DFT results

O occupying an interstitial site at an asymmetric Σ = 75 grain boundary (52.2°, boundary planes (3 -4 0) and (2 -11 10)) in CsCl-type NiAl, site ranked 3 of 141 from the most stable by a learned potential, 0.81 solute atoms per nm² by DFT-PBEsol (remark: not checked against measurements; may depend on the cell's size) => segregation energy from its most stable site in bulk NiAl (negative if bound) -1.89 eV